DFT results

r2SCAN meta-GGA predicts that tetragonal YbF₂ (P4₂/mnm) has a computed band gap including spin-orbit coupling of 0.00 eV. r2SCAN meta-GGA gives orthorhombic PdAu₄In₂ (Cmmm) a real part of the dielectric constant at a wavelength of 633 nm of -9.7 and an imaginary dielectric function ε2(633 nm) of 14. r2SCAN meta-GGA predicts that tetragonal V₃CrMn₂ (P4/mmm) has an average QTAIM charge of V of 0.57 e, an average QTAIM charge of Cr of -0.40 e and an average QTAIM charge of Mn of -0.66 e. r2SCAN shifted to the HSE06 gap predicts that triclinic Y₂As₄O₉ (P1̄) has a refractive index (589 nm, 26° from c) of 1.95, a refractive index at 589 nm in a direction 36° from the a axis of 2.01 and a refractive index for 589 nm light polarised at an angle of 15° to the b-axis of 2.02. r2SCAN meta-GGA predicts that orthorhombic AgCuHfSe₃ (Cmcm) has a mean Ag Bader volume of 19.7 Å³, a mean Cu Bader volume of 12.7 Å³, a mean Hf Bader volume of 13.2 Å³ and a mean Se Bader volume of 26.2 Å³. r2SCAN+rVV10 shifted to the HSE06 gap gives cubic RaAt₂ (Fm3̄m) a refractive index extrapolated to infinite wavelength of 2.03, a high-frequency dielectric constant of 4.14, a refractive index at a wavelength of 589 nm of 2.12, an Abbe number of 17, a direct-transition absorption onset at α = 1 × 10⁴ cm⁻¹ of 3.76 eV and a computed absorption onset energy minus bandgap of 0.34 eV. r2SCAN meta-GGA gives tetragonal Th₃Al₂ (P4/mbm) a CIE L* of 86, a CIE a* of 0.00, a b* coordinate in CIELAB colour space of -2 and a chroma C* of 2. r2SCAN+rVV10 gives rhombohedral Ba₂SrZn₂Ga₂ (R3̄m) a ρλ along the worst axis of 46.4 ×10⁻¹⁶ Ω m² and a degree of spin polarization of the current of 44 %. r2SCAN meta-GGA gives La6Pd13Zn4 (Im-3m) a N(EF) of 0.39 per eV per atom. r2SCAN meta-GGA predicts that monoclinic Pb₃(AsO₄)₂ (P2₁/c) has an elastic stiffness constant C44 of 29.1 GPa, an elastic stiffness constant C55 of 21.6 GPa, an elastic stiffness constant C66 of 28.7 GPa, an elastic stiffness constant C15 of 11.9 GPa, an elastic stiffness constant C25 of -2.3 GPa and an elastic stiffness constant C35 of -3.9 GPa. r2SCAN+rVV10 shifted to the HSE06 gap predicts that tetragonal LiTl₂SbS₄ (I4̄) has a computed absorption onset energy minus bandgap of 0.32 eV, a direct-transition absorption onset at α = 10 × 10⁴ cm⁻¹ of 2.91 eV, a direct absorption coefficient at 589 nm of 0.00 per μm and a η_max of an ideal 0.5 μm thick solar cell (direct transitions only) of 6.7 %. r2SCAN meta-GGA predicts that monoclinic Pd₄Ag₂Au₃ (C2/m) has a N(EF) including spin-orbit coupling of 0.42 per eV per atom. r2SCAN meta-GGA predicts that orthorhombic Tb₂Ru₃Ge₅ (Ibam) has an absorptive part of the interband relative permittivity at 0.5 eV of 29, an absorptive part of the interband relative permittivity at 0.75 eV of 33, an absorptive part of the interband relative permittivity at 1 eV of 26, an absorptive part of the interband relative permittivity at 1.25 eV of 19, an absorptive part of the interband relative permittivity at 1.5 eV of 19 and an absorptive part of the interband relative permittivity at 2 eV of 15. r2SCAN shifted to the HSE06 gap predicts that tetragonal Ba₅Gd₈Zn₄O₂₁ (I4/m) has a refractive index at 589 nm (E ⊥ c) of 2.06 and a n (E ∥ c, λ = 589 nm) of 2.04. r2SCAN+U gives tetragonal Sr₈Fe₈O₂₃ an orbital-resolved DOS at EF for Sr 4d (eV⁻¹ per Sr atom) of 0.002, an orbital-resolved DOS at EF for Fe 3d (eV⁻¹ per Fe atom) of 0.075 and an orbital-resolved DOS at EF for O 2p (eV⁻¹ per O atom) of 0.085. r2SCAN+U predicts that brownmillerite La₂Co₂O₅ has an energy separation to the next valence band of the same spin of 0.00 eV.